Simulation summary

Formula	System	Theory	Remark	Result
Cl interstitial at the TiSi/Si interface with TiSi(101) ∥ Si(001)	incorporated dose: 1.69x10^14 at/cm2	HSE06	another sort of site lies lower; a lone dopant may differ; an idealized interface; the same calculation in r2SCAN failed its lab check	interstitial energy in the silicon interior with respect to the main interface site 1.25 eV; energy of an interstitial at the interface relative to the main interface site 0.00 eV; impurity energy on the Si sublattice in the first atomic plane of TiSi, referenced to the principal interfacial site -1.24 eV; ΔE (main interface site → interstitial site in bulk TiSi) 2.39 eV
interfacial Bi_Si in the C49-TiSi₂(010)/Si(001) contact	incorporated dose: 1.69x10^14 at/cm2	r2SCAN	the contact is strongly strained; a lone dopant may differ; an idealized interface; this method failed its lab check	energy on the substitutional site in the interior of Si relative to the main interface site 1.42 eV; energy for Si-site substitution in the sixth atomic plane of Si with respect to the main interfacial site 1.29 eV; substitutional impurity energy in the third atomic plane of silicon, referenced to the principal interface site 0.88 eV; energy at the substitutional site in the second Si atomic layer relative to the main interface site 0.52 eV; substitutional impurity energy in the first atomic plane of silicon, referenced to the principal interfacial site 0.36 eV; ΔE (Si-substitutional, 1st atomic layer of C49-TiSi₂, vs. main interface site) 0.00 eV